First-principles data

TiN (space group Fm-3m), in shear on (111) along [11-2], other stresses relaxed by DFT (r2SCAN) -> shear modulus (at small strain) 223 GPa
Ni2Si (space group Pnma), Co2Si-type structure, axes b < a < c, in shear on (010) along [001], other stresses relaxed by DFT (r2SCAN) -> shear modulus (at small strain) 66 GPa
silicon dioxide (space group No. 92), α-cristobalite structure, in shear on (010) along [100], other stresses relaxed by DFT (r2SCAN) -> shear modulus (at small strain) 27.9 GPa
barium fluoride (space group No. 225), fluorite-type structure, in shear on (111) along [11-2], other stresses relaxed by DFT (r2SCAN) -> shear modulus (at small strain) 25.2 GPa